NiRhPd14 (Amm2) by r²SCAN with spin–orbit coupling -> magnetic anisotropy energy density 0.79 MJ/m³, magnetic anisotropy ΔE 0.58 meV per magnetic atom, μ₀H_a 4.9 T, magnetic hardness parameter κ 2.47, upper bound on (BH)_max 32 kJ/m³
Cs2HgCl (Cmcm, orthorhombic) by r²SCAN+rVV10 -> EFG V_zz (Hg) 16.8 ×10²¹ V/m², asymmetry parameter of the electric field gradient at Hg 0.56, absolute value of the nuclear quadrupole coupling constant of mercury 158 MHz, highest Hg NQR frequency 82.8 MHz
Cs2Al2O(PO4)2 (P-1), at 300 K by r²SCAN -> 4ph percentage of the scattering rate of heat-carrying modes 10, wave-like tunneling share of κ_L in percent 18
Ca2TaPt3Ge4 (P-4m2, tetragonal) by r²SCAN -> EFG V_zz (Ta) 3.68 ×10²¹ V/m²
Fe3RhPt4 (Pmma, orthorhombic) by r²SCAN with spin–orbit coupling -> μ_orb of Rh (spins ∥ c) 0.044 Bohr magnetons, μ_orb of Rh (spins ∥ a) 0.037 Bohr magnetons
WS2 (P-6m2), holes by r²SCAN with spin–orbit coupling (remark: The undoped crystal's own electrons and holes change the coefficient by 10 μV/K or more up to 10¹⁸ per cm³ at 900 K, and the second set's often at heavier doping and lower temperature too. Those values hang on the gap, and on giving electrons and holes the same relaxation time. r2SCAN usually makes a gap too narrow. HSE06 gives these bands a gap of 1.59 eV) -> maximum power factor per unit relaxation time (PF/τ) at room temperature 5.0 ×10¹⁰ W/(m K² s), maximum power factor per unit relaxation time (PF/τ) at 600 K 14 ×10¹⁰ W/(m K² s), maximum power factor per unit relaxation time (PF/τ) at 900 K 27 ×10¹⁰ W/(m K² s)
Mn2Pd3Cu2 (C2/m) by r²SCAN with spin–orbit coupling -> magnetic anisotropy energy density 0.13 MJ/m³, magnetic anisotropy ΔE 0.040 meV per magnetic atom
Rb2CuAuBr6 (I4/mmm, tetragonal), 197Au Mössbauer resonance by r²SCAN+rVV10 -> nuclear quadrupole splitting of Au 0.08 mm/s, EFG V_zz (Au) 0.80 ×10²¹ V/m², asymmetry parameter of the electric field gradient at Au 0.00